* MoSSe in P-3m1: optB88-vdW volume 19.9 Å³/atom
* MgO6Zn5 in Cm, No. 8, (001) plane strained biaxially by +2.4%: vdW-DF-cx volume 12.2 Å³/atom
* Al3N3O4Ti2 in I-4m2, No. 119: GGA-PBE (remark: doubtful) average DOS within approximately ±0.4 eV of the Fermi level 0.328 states/eV per atom
* Ge4SnC3 in P3m1, +1.5% biaxial strain in the (0001) plane, other dimensions held: rev-vdW-DF2 average DOS within approximately ±0.2 eV of the Fermi level 0.214 states/eV per atom